Computed values

According to DFT-r2SCAN, Cu3Ge2Ni3Si (P-62m) has a volume of 11.8 Å³/atom. According to DFT-r2SCAN, La12NaO24Sn2V (P1) has a volume of 17.2 Å³/atom. At the r²SCAN+rVV10 level, Ir10K3Si10Th4 (I4/mmm) shows a volume of 21.5 Å³/atom. At the DFT-r2SCAN level, H2Ni11Ta3Te2 (I4/mmm) (NSP calculation) shows a volume of 13.0 Å³/atom.